Computed values

Q: What does r2SCAN meta-GGA give for amorphous SiN:H (54 at.% Si, 25 at.% N and 21 at.% H, 2.555 g/cc) (remark: a learned potential made the glass)?
A: The static k value is 12.2.

Task: estimate the r2SCAN meta-GGA result for amorphous Hf39Al36Ti25 oxide (remark: a learned potential made the glass).
Answer: static k value 17.9

Task: estimate the r2SCAN meta-GGA result for amorphous Ta11.9Nb9Ti6.9Zr2.1O70.1 (remark: a learned potential made the glass).
Answer: static k value 22.5

Task: estimate the r2SCAN meta-GGA result for amorphous In30.2Zn7Ga4.1O58.6 (remark: a learned potential made the glass).
Answer: static k value 15.0

Q: What does r2SCAN meta-GGA give for amorphous Sn17.9In9.7Ga5.6Zn4.1O62.8 (remark: a learned potential made the glass)?
A: The static k value is 14.2.

Q: What does r2SCAN meta-GGA give for amorphous B–Si–La–O–N (21.5 at.% B, 11.7 at.% Si, 7.3 at.% La, 45.2 at.% O and 14.3 at.% N) (remark: a learned potential made the glass)?
A: The static k value is 9.22.

Q: What does r2SCAN meta-GGA give for amorphous GeAsSe (atomic ratio Ge:As:Se = 40:21:39) (remark: a learned potential made the glass)?
A: The static k value is 17.5.

Task: estimate the r2SCAN meta-GGA result for amorphous Hf19.8Nb7.8Ta3.8O68.6 (remark: a learned potential made the glass).
Answer: static k value 19.9